LiCeO2 in P21/c | r2SCAN | average volume per atom: 12.6 Å³/atom
VSiAs in P4/nmm, no. 129 | r2SCAN | average volume per atom: 14.2 Å³/atom
Sc6IrSb2 in P-62m, no. 189 | r2SCAN+rVV10 | average volume per atom: 22.2 Å³/atom
BaCuTeF in P4/nmm | r2SCAN+rVV10 | average volume per atom: 22.6 Å³/atom